DFT results

GePtS (Pca2₁, no. 29) by HSE06 + SOC -> carrier concentration n = p in the undoped material at 900 K 1.8e+16 per cm³
LaP₅ (P2₁/m, no. 11) by HSE06 + SOC -> carrier concentration n = p in the undoped material at 300 K 1.9e+14 per cm³, carrier concentration n = p in the undoped material at 600 K 2.1e+17 per cm³, carrier concentration n = p in the undoped material at 900 K 2.9e+18 per cm³